First-principles data

DD-r²SCAN run on bromellite (BeO), substitutional boron impurity at the beryllium site, μ_tot(q = -1) = 0 μB, μ_tot(q = -2) = 1 μB (remark: it has rearranged away from the named sites; one charge is never the lowest (negative U); such values missed their lab check) finished: reorganization energy in charge state -1, from the optimized geometry of charge state -2 = 2.67 eV
DD-r²SCAN run on HfO2 (Pca2_1), substitutional strontium impurity at the hafnium site, μ_tot(q = +1) = 1 μB, μ_tot(q = 0) = 0 μB (remark: the same atoms are lower as another defect; from an extrapolated curve; such values missed their lab check) finished: reorganization energy in charge state +1, from the optimized geometry of charge state 0 = 1.26 eV, Huang–Rhys factor on the q = +1 potential energy surface, starting from the q = 0 structure = 38
r²SCAN run on quartz-type GeO2, substitutional magnesium impurity at the germanium site, spin magnetic moments of 4 and 3 μB in charge states +2 and +1, respectively, metastable in charge state +1 (remark: it has rearranged away from the named sites; the same atoms are lower as another defect; the spin is unsure; one charge would lose its carrier to a band; from an extrapolated curve; such values missed their lab check) finished: reorganization energy in charge state +2, from the optimized geometry of charge state +1 = 0.58 eV
DD-r²SCAN run on alpha-GaN, substitutional iron impurity at the gallium site next to a nitrogen monovacancy, μ_tot(q = +1) = 5 μB, μ_tot(q = 0) = 4 μB (remark: such values missed their lab check) finished: reorganization energy in charge state +1, from the optimized geometry of charge state 0 = 0.55 eV, Huang–Rhys factor on the q = +1 potential energy surface, starting from the q = 0 structure = 13, effective phonon frequency ħΩ for charge state +1 in the +1/0 configuration coordinate diagram = 35 meV, reorganization energy in charge state 0, from the optimized geometry of charge state +1 = 0.54 eV, Huang–Rhys factor on the q = 0 potential energy surface, starting from the q = +1 structure = 14, effective phonon frequency ħΩ for charge state 0 in the +1/0 configuration coordinate diagram = 33 meV
r²SCAN run on bixbyite In2O3, substitutional carbon impurity at the oxygen site, μ_tot(q = +6) = 0 μB, μ_tot(q = +5) = 1 μB (remark: it has rearranged away from the named sites; one charge is never the lowest (negative U); an unsure charge correction; from an extrapolated curve; such values missed their lab check) finished: reorganization energy in charge state +5, from the optimized geometry of charge state +6 = 0.33 eV, Huang–Rhys factor on the q = +5 potential energy surface, starting from the q = +6 structure = 12
HSE run on alpha-quartz SiO2, substitutional nitrogen impurity at the oxygen site next to interstitial fluorine, μ_tot(q = +1) = 1 μB, μ_tot(q = 0) = 0 μB (remark: such values missed their lab check) finished: reorganization energy in charge state +1, from the optimized geometry of charge state 0 = 1.41 eV, Huang–Rhys factor on the q = +1 potential energy surface, starting from the q = 0 structure = 25, effective phonon frequency ħΩ for charge state +1 in the +1/0 configuration coordinate diagram = 48 meV, reorganization energy in charge state 0, from the optimized geometry of charge state +1 = 1.60 eV, Huang–Rhys factor on the q = 0 potential energy surface, starting from the q = +1 structure = 25, effective phonon frequency ħΩ for charge state 0 in the +1/0 configuration coordinate diagram = 56 meV
HSE run on rock-salt MgO, magnesium monovacancy, μ_tot(q = +1) = 3 μB, μ_tot(q = 0) = 2 μB (remark: from an extrapolated curve; such values missed their lab check) finished: reorganization energy in charge state +1, from the optimized geometry of charge state 0 = 0.87 eV, Huang–Rhys factor on the q = +1 potential energy surface, starting from the q = 0 structure = 14
r²SCAN run on diamond cubic Si, arsenic substitutional next to interstitial nitrogen, μ_tot(q = +2) = 0 μB, μ_tot(q = +1) = 1 μB (remark: one charge is never the lowest (negative U); the pair isn't bound at some charges; one charge would lose its carrier to a band; such values missed their lab check) finished: reorganization energy in charge state +2, from the optimized geometry of charge state +1 = 0.12 eV, Huang–Rhys factor on the q = +2 potential energy surface, starting from the q = +1 structure = 5.3, effective phonon frequency ħΩ for charge state +2 in the +2/+1 configuration coordinate diagram = 23 meV, reorganization energy in charge state +1, from the optimized geometry of charge state +2 = 0.09 eV, Huang–Rhys factor on the q = +1 potential energy surface, starting from the q = +2 structure = 3.8, effective phonon frequency ħΩ for charge state +1 in the +2/+1 configuration coordinate diagram = 25 meV
HSE run on ZrHfO4 (Pc), oxygen self-interstitial, spin magnetic moments of 0 and 1 μB in charge states +2 and +1, respectively, metastable in charge state +1 (remark: one charge is never the lowest (negative U); from an extrapolated curve; such values missed their lab check) finished: reorganization energy in charge state +2, from the optimized geometry of charge state +1 = 2.68 eV, Huang–Rhys factor on the q = +2 potential energy surface, starting from the q = +1 structure = 38
HISS run on ZB GaAs, substitutional copper impurity at the gallium site, μ_tot(q = -1) = 1 μB, μ_tot(q = -2) = 0 μB (remark: such values missed their lab check) finished: reorganization energy in charge state -1, from the optimized geometry of charge state -2 = 0.11 eV, Huang–Rhys factor on the q = -1 potential energy surface, starting from the q = -2 structure = 7.2, effective phonon frequency ħΩ for charge state -1 in the -1/-2 configuration coordinate diagram = 15 meV, reorganization energy in charge state -2, from the optimized geometry of charge state -1 = 0.12 eV, Huang–Rhys factor on the q = -2 potential energy surface, starting from the q = -1 structure = 7.5, effective phonon frequency ħΩ for charge state -2 in the -1/-2 configuration coordinate diagram = 15 meV
DD-r²SCAN run on anatase TiO2 (I41/amd), Mn on Ti's site, net spin 3 μB at charge 0 and 4 μB at charge -1 (remark: such values missed their lab check) finished: reorganization energy in charge state 0, from the optimized geometry of charge state -1 = 1.09 eV, Huang–Rhys factor on the q = 0 potential energy surface, starting from the q = -1 structure = 18, effective phonon frequency ħΩ for charge state 0 in the 0/-1 configuration coordinate diagram = 55 meV, reorganization energy in charge state -1, from the optimized geometry of charge state 0 = 1.11 eV, Huang–Rhys factor on the q = -1 potential energy surface, starting from the q = 0 structure = 18, effective phonon frequency ħΩ for charge state -1 in the 0/-1 configuration coordinate diagram = 54 meV
DD-r²SCAN run on cubic GaP, substitutional tin impurity at the phosphorus site, μ_tot(q = +1) = 2 μB, μ_tot(q = 0) = 1 μB (remark: the spin is unsure; such values missed their lab check) finished: reorganization energy in charge state +1, from the optimized geometry of charge state 0 = 0.16 eV, Huang–Rhys factor on the q = +1 potential energy surface, starting from the q = 0 structure = 8.1, effective phonon frequency ħΩ for charge state +1 in the +1/0 configuration coordinate diagram = 18 meV, reorganization energy in charge state 0, from the optimized geometry of charge state +1 = 0.22 eV, Huang–Rhys factor on the q = 0 potential energy surface, starting from the q = +1 structure = 9.2, effective phonon frequency ħΩ for charge state 0 in the +1/0 configuration coordinate diagram = 22 meV
DD-r²SCAN run on 4H-SiC (P63mc), P on C's site next to Ti on Si's site, on the quasi-cubic site of C and the quasi-cubic site of Si, net spin 0 μB at charge +1 and 1 μB at charge 0 (remark: such values missed their lab check) finished: reorganization energy in charge state +1, from the optimized geometry of charge state 0 = 0.38 eV, Huang–Rhys factor on the q = +1 potential energy surface, starting from the q = 0 structure = 5.6, effective phonon frequency ħΩ for charge state +1 in the +1/0 configuration coordinate diagram = 60 meV, reorganization energy in charge state 0, from the optimized geometry of charge state +1 = 0.38 eV, Huang–Rhys factor on the q = 0 potential energy surface, starting from the q = +1 structure = 5.7, effective phonon frequency ħΩ for charge state 0 in the +1/0 configuration coordinate diagram = 59 meV
r²SCAN run on cubic BAs (F-43m), Sb on B's site, net spin 0 μB at charge +2 and 1 μB at charge +1 (remark: such values missed their lab check) finished: reorganization energy in charge state +2, from the optimized geometry of charge state +1 = 0.08 eV, Huang–Rhys factor on the q = +2 potential energy surface, starting from the q = +1 structure = 2.3, effective phonon frequency ħΩ for charge state +2 in the +2/+1 configuration coordinate diagram = 34 meV, reorganization energy in charge state +1, from the optimized geometry of charge state +2 = 0.07 eV, Huang–Rhys factor on the q = +1 potential energy surface, starting from the q = +2 structure = 2.3, effective phonon frequency ħΩ for charge state +1 in the +2/+1 configuration coordinate diagram = 32 meV
HSE run on alpha-Al2O3 (R-3c), substitutional fluorine impurity at the oxygen site next to interstitial hydrogen, spin magnetic moments of 0 and 1 μB in charge states +2 and +1, respectively, metastable in charge state +2 (remark: one charge is never the lowest (negative U); the pair isn't bound at some charges; such values missed their lab check) finished: reorganization energy in charge state +2, from the optimized geometry of charge state +1 = 4.53 eV
HISS run on cuprite (Cu2O), interstitial hydrogen, spin magnetic moments of 0 and 1 μB in charge states +1 and 0, respectively, metastable in charge state 0 (remark: such values missed their lab check) finished: reorganization energy in charge state +1, from the optimized geometry of charge state 0 = 0.70 eV